First-principles data

r2SCAN meta-GGA run on strontium copper nitride (Sr5Cu2N4) [P4/ncc] finished: hole mass (in the ab plane) = 10 m_e, hole mass (along c) = 17 m_e
r²SCAN+rVV10 run on cesium sodium bromide (CsNa4Br5) [C2/m] finished: field gradient Vzz (Cs) = -9.85 ×10²¹ V/m², field gradient's asymmetry (Cs) = 0.57, quadrupole coupling size (Cs) = 0.817 MHz, highest NQR line (Cs) = 0.169 MHz
r2SCAN meta-GGA run on MgKP3O9 [P-6c2] finished: mean Bader charge (K) = 0.90 e, mean Bader charge (Mg) = 1.80 e, mean Bader charge (P) = 3.88 e, mean Bader charge (O) = -1.59 e
r2SCAN meta-GGA run on LaAuAl5 [P4/mmm] finished: absorption of a small sphere in water (400 to 700 nm) = 12 μm²/μm³, absorption of a small sphere in water (700 to 1350 nm) = 4.9 μm²/μm³
r²SCAN+rVV10 run on CN3SO2F3 [P2_1/c] finished: electrons per atom (filled shells, O 2p) = 4.7, band centre from the valence band top (filled shells, O 2p) = -2.31 eV, electrons per atom (filled shells, F 2p) = 5.2, band centre from the valence band top (filled shells, F 2p) = -4.89 eV
r2SCAN meta-GGA run on SnCsBO3 [P2_13] finished: energy above hull = 0.0 meV/atom, cohesive energy = 5.20 eV/atom, density = 4.06 g/cm³, formation energy with spin-orbit coupling = -2.088 eV/atom
r2SCAN meta-GGA run on calcium rhodium iridium phosphide (Ca2RhIr3P4) [P-4m2] finished: reflectance (450 nm) = 39 %, reflectance (550 nm) = 50 %, reflectance (633 nm) = 55 %, reflectance (650 nm) = 56 %
r2SCAN meta-GGA run on Na2YbMoO8P [Ibca] finished: hole mass (along a) = 22 m_e, hole mass (along b) = 38 m_e
r²SCAN+rVV10 shifted to the HSE06 gap run on Rb3Ce3ZrS8 [R-3m] finished: computed onset above band gap = 0.19 eV, onset of direct absorption at 10 per μm = 4.96 eV, direct absorption at 589 nm = 0.00 per μm, efficiency of an ideal solar cell 0.5 μm thick by direct absorption = 8.2 %
r²SCAN+rVV10 run on Ca4Te3Br2 [C2/m] finished: electron density of states mass = 0.83 m_e, effective density of conduction states at 300 K = 1.9e+19 per cm³, distance to the next conduction band = 0.76 eV, hole mass = 0.77 m_e, hole density of states mass = 1.2 m_e, effective density of valence states at 300 K = 3.3e+19 per cm³
r2SCAN meta-GGA run on cesium lithium chromium hydride (Cs2LiCrH6) [P-3m1] finished: energy of formation = -0.35 eV/atom
r2SCAN meta-GGA run on hafnium selenide (Hf2Se3) [C2/c] finished: width of hyperbolic range = 0.42 eV, mean interband ε2 from 800 to 2500 nm = 12